DFT results

## wurtzite GaN (space group P63mc), Mn on Ga's site next to Si on Ga's site, charge +1, spin 2, about Cs symmetry, nucleus: Ga with 4 N at 1.94 to 1.95 Å, 3.2 Å from the atom with the most spin, mean of 2 alike
HSE06 results
remark: the sign means little, as η is near 1
⁶⁹Ga quadrupolar coupling constant C_Q: 4.19 MHz
η_EFG: 0.99